DFT results

In$_3$O$_3$N [R$\bar{3}$m] was studied in r²SCAN, where its wavenumber ν̃ of the most intense IR line equals 313 cm-1, its I$_{IR}$ of the strongest band equals 1682 km/mol, its total infrared absorption intensity equals 5235 km/mol and its highest polar LO phonon frequency equals 708 cm-1.
Within r²SCAN, Ca$_3$SiO$_4$Br$_2$ [P$\bar{1}$] is found to have a wavenumber ν̃ of the most intense IR line of 936 cm-1, an I$_{IR}$ of the strongest band of 763 km/mol, a total infrared absorption intensity of 5155 km/mol and a highest polar LO phonon frequency of 977 cm-1.